Computed values

Q: What does ωB97M-V//ωB97X-D3(BJ) give for the gas-phase dissociation InH(OMe)2⁺ (rearranged) → In(OMe)2 + H⁺ (remark: not checked against measurements)?
A: The fragmentation energy at 0 K is 8.14 eV.

Task: estimate the r2SCAN meta-GGA result for an In atom (bonded to 5 O and 1 H; to 6 O without the defect; 1.94 Å from the defect) at an O vacancy holding one H (charge +1; as H on metal; the missing O was bonded to 3 In and 1 Ga; nearest metals In at 2.1 Å, Ga at 2.1 Å, In at 2.4 Å, In at 2.6 Å and In at 3.3 Å) in amorphous In-Ga oxide (In:Ga = 2:1) (remark: such values missed their lab check, which had only other elements; a learned potential made the glass).
Answer: ¹¹⁵In nuclear quadrupole coupling constant (C_Q) -232 MHz and quadrupole asymmetry parameter η 0.79

Task: estimate the r2SCAN-D4//ωB97X-D3(BJ) result for the gas-phase dissociation SiF3(NH3) → SiF2(NH3) + F (remark: not checked against measurements).
Answer: BDE at 0 K 4.56 eV

Task: estimate the DLPNO-CCSD(T)/CBS//B3LYP-D4 plus ωB97M-V/SMD solvation result for Si–N bond cleavage by aqueous OH⁻ in the silicon nitride cluster model Si(NH2)2F-NHSiH3 (3 further explicit waters, etchant at 1 mol/L, associative path) (remark: this method missed its lab check; ωB97M-V's Si-N barriers are far below those from measured etch rates).
Answer: ΔG‡(25 °C, largest rise from reactants or any earlier minimum) 57.1 kJ mol⁻¹ and lg(k/s⁻¹) per bond from Eyring theory at 25 °C and c(etchant) = 1 mol/L 2.8

Q: What does harmonic transition-state theory on optB88-vdW//rev-vdW-DF2 give for the reaction AlH3I* → AlH3* + I* on Cu(111) (remark: the same calculation in rev-vdW-DF2 missed its lab check on barriers; a bond is so stretched that an adsorbate may be little more than its pieces)?
A: The log10 k_f(200 °C) in s⁻¹ is 11.4, the log10 k_f(300 °C) in s⁻¹ is 11.6 and the log10 k_f(400 °C) in s⁻¹ is 11.8.

Q: What does r2SCAN meta-GGA give for ZrO2:Mg (Pca2₁, 3.12% cation-site substitution, 1.56% of O sites vacant for charge balance) ((111) film at -2% biaxial strain, one quasi-random Zr31MgO63 cell, single domain, axis 1 the long one and 3 along the polarization as counted from fluorite) (remark: not checked against measurements)?
A: The elastic stiffness C44 is 83 GPa, the elastic stiffness C55 is 83 GPa and the elastic stiffness C66 is 118 GPa.

Task: estimate the PBE0-D3(BJ)//ωB97X-D3(BJ) result for the dissociative attachment process e + ZrCl2I → I + ZrCl2⁻ in the gas phase (remark: not checked against measurements; includes a large, rough spin-orbit shift).
Answer: thermodynamic threshold energy at 0 K 2.50 eV

Task: estimate the HSE06 (relaxed in HSE06) result for chlorine interstitial (Cl_i) in low-density amorphous InGaZnO4, density 5.24 g/cc (at a site where it rests at charge -1 as a chloride ion, with Cl bonded to Zn at 2.40 Å, In at 2.66 Å, Fermi level at the conduction band minimum, against ½Cl2) (remark: a learned potential made the glass; not checked against measurements; one site in one model).
Answer: E_form, charge state -1 -1.40 eV

Task: estimate the r2SCAN+rVV10 result for aniline adsorbed on α-cristobalite SiO2(101) surface with 4.9 NH2 groups per nm² (1.63 nm² cell) (remark: not checked against measurements; the slab has a lower form; the surface is metastable, as it has a lower form).
Answer: E_ads of the molecule (negative = bound) -0.74 eV

Task: estimate the ωB97M-V//r2SCAN+rVV10 result for HfCp2Cl2 adsorbed on β-Si3N4(0001) with 6.0 NH2 and 6.0 NH per nm² (coverage 0.67 per nm², intact) (remark: not checked against measurements).
Answer: E_ad (negative values indicate attraction to the surface) -0.86 eV

Q: What does r2SCAN+rVV10 give for a wurtzite AlN(0001) thin-film capacitor with its top and bottom W(111) electrodes shorted together (8 cation planes thick, bcc W strained to fit the film, abrupt single-domain model, at the interface that the polarization points away from) (remark: not checked against measurements)?
A: The areal density of N(film)–W(electrode) contacts is 14.7 per nm², the minimum N(film)–W(electrode) interatomic distance d_min is 1.97 Å, the average N(film)–W(electrode) bond length is 2.37 Å, the areal density of Al(film)–W(electrode) contacts is 17.3 per nm², the minimum Al(film)–W(electrode) interatomic distance d_min is 2.56 Å and the average Al(film)–W(electrode) bond length is 3.03 Å.

Q: What does r2SCAN-D4//ωB97X-D3(BJ) give for the gas-phase dissociation B(vinyl)Cl2 → B(vinyl)Cl + Cl (remark: not checked against measurements)?
A: The BDE at 0 K is 5.08 eV.

Task: estimate the PBEsol on rescaled r2SCAN geometries result for a free-standing 1.84 nm thick (111) film of CoSi2 [Fm-3m] (18 atomic layers, both faces Si-terminated and cut 0.77 Å above the next Co layer, with 8.2 O atoms/nm² adsorbed in an ordered layer on the top face, 300 K, current along [1-21]) (remark: not checked against measurements).
Answer: conductance per unit width in the ballistic limit (Fermi energy shifted by -0.2 eV) 18.6 G₀/nm, conductance per unit width in the ballistic limit (Fermi energy shifted by -0.1 eV) 17.8 G₀/nm, conductance per unit width in the ballistic limit (Fermi energy shifted by +0.1 eV) 16.9 G₀/nm and conductance per unit width in the ballistic limit (Fermi energy shifted by +0.2 eV) 15.7 G₀/nm

Q: What does ωB97M-V//ωB97X-D3(BJ) give for the gas-phase reaction Si(CH3)2(N(CH3)2)2 + Si(NH2)(OSiH3)3 → Si(CH3)2(N(CH3)2)(NHSi(OSiH3)3) + HN(CH3)2 (second reactant: a molecular model of an amino group on oxide; surface modeled: silicon oxynitride) (remark: not checked against measurements)?
A: The ΔH‡(298 K) relative to separated reactants on the singlet surface is 99.3 kJ mol⁻¹.

Task: estimate the binary-encounter-Bethe (BEB) theory on Hartree-Fock orbitals with an ωB97M-V threshold result for gaseous Ti(iPr)Cl3 (name: trichloro(isopropyl)titanium) (remark: not checked against measurements; Hartree-Fock's electronic state may differ from DFT's).
Answer: peak total electron-impact ionisation cross-section 19.6 Å² and electron energy E_max at peak ionization cross section 74 eV

Q: What does LAK on r2SCAN geometries give for an In atom (bonded to 6 O; 3.77 Å from the defect) at an O vacancy holding two H (charge +2; as one H on metal and a hydroxyl; the missing O was bonded to 3 In and 1 Zn; nearest metals Zn at 1.9 Å, In at 2.1 Å, In at 2.2 Å, In at 2.4 Å and In at 3.6 Å) in amorphous InGaZnO_x (In/Ga/Zn molar ratio 4/1/1) (remark: such values missed their lab check, which had only other elements; a learned potential made the glass)?
A: The ¹¹⁵In nuclear quadrupole coupling constant (C_Q) is -331 MHz.

Q: What does HSEsol give for a pair made of carbon replacing aluminum and carbon replacing aluminum in alpha-Al2O3 [R-3c] (in its lowest form at each charge) (remark: not checked against measurements)?
A: The Ω_rel for q = +4 with E_F at the valence-band maximum is 7.4 Å³ and the charge-state +4 relaxation volume, Fermi level pinned to the conduction band edge is 39.1 Å³.

Task: estimate the transition-state theory on RPBE with PBEsol's prefactor result for one adsorbed Rh atom at an A-type step (square, {100}-like step face) on Rh(111) (remark: the same calculation in r2SCAN+rVV10 missed its lab check on barriers).
Answer: single-path rate of adatom descent at the step via the hopping mechanism at 25 °C 130 s⁻¹, single-path rate of adatom descent at the step via the hopping mechanism at 100 °C 15000 s⁻¹, single-path rate of adatom descent at the step via the hopping mechanism at 250 °C 3.3e+06 s⁻¹ and single-path rate of adatom descent at the step via the hopping mechanism at 400 °C 6.7e+07 s⁻¹

Task: estimate the ωB97X-D3(BJ) result for gaseous ZrCl3Br⁺ (doublet, cation of: bromotrichlorozirconium).
Answer: largest ∠Cl–Zr–Cl 116 degrees

Q: What does transition-state theory on HSE06-D3(BJ)//r2SCAN+rVV10 give for tricarbonyl(trimethylenemethane)ruthenium adsorbed on a full inhibitor layer of acetylacetone (enol) (bound by Hacac + OH* → C5H7O2* + H2O; 3.1 per nm²) on amorphous Ta2O5 with 4.7 OH per 100 Å² of surface (1.27 nm² cell) (remark: not checked against measurements; one patch of a glass that a learned potential made; the slab has a lower form; with estimated vibrations)?
A: The Arrhenius activation energy for molecular desorption (250 °C) is 0.62 eV, the log10 of the rate constant for non-dissociative desorption in s⁻¹ at 150 °C is 10.1, the log10 of the rate constant for non-dissociative desorption in s⁻¹ at 250 °C is 11.6 and the log10 of the rate constant for non-dissociative desorption in s⁻¹ at 350 °C is 12.5.

Q: What does harmonic transition-state theory on r2SCAN+rVV10//rev-vdW-DF2 give for Br loss from adsorbed MoNBr to give MoN* and Br* on β-Mo2N(001) with Mo/N termination (remark: the same calculation in rev-vdW-DF2 missed its lab check on barriers; the saddle has no imaginary mode on a rigid slab)?
A: The log10 k_f(200 °C) in s⁻¹ is 4.3, the log10 k_f(300 °C) in s⁻¹ is 5.8, the log10 k_f(400 °C) in s⁻¹ is 6.8 and the log10 of the reverse rate coefficient in s⁻¹ per surface site at 300 °C, for unit coverages of the reacting species is 9.9.

Q: What does r2SCAN ΔSCF on r2SCAN+rVV10 geometries give for a Sb atom (bonded to 3 C) of gaseous trimethylantimony (SbMe3) (isolated molecule) (remark: its lab check passed, but lacked some of these elements; its calibration, in a metal, may not carry over)?
A: The binding energy E_b of the antimony 3d5/2 level with respect to the vacuum level on a scale anchored to one measured peak is 534.37 eV.

Task: estimate the ωB97X-D3(BJ) result for the gas-phase reaction Ru(C2H5)Cp(CO)2 + SiCl(OSiH3)3 → RuCpCl(CO)2 + Si(OSiH3)3(CH2CH3) (second reactant: a molecular model of a chloride; surface modeled: silica).
Answer: entropy of reaction at 298 K and 1 bar -8.2 J/(mol K) and ΔZPE_rxn -0.2 kJ mol⁻¹

Q: What does r2SCAN meta-GGA give for cubic C [Fd-3m] (in tension along [110], other stresses relaxed) (remark: past the first instability in r2SCAN)?
A: The ΔV/V_0 at 20% tensile strain is 17.4 %, the ΔV/V_0 at 22.5% tensile strain is 19.5 %, the ΔV/V_0 at 25% tensile strain is 21.7 %, the ΔV/V_0 at 27.5% tensile strain is 23.8 % and the ΔV/V_0 at 30% tensile strain is 25.8 %.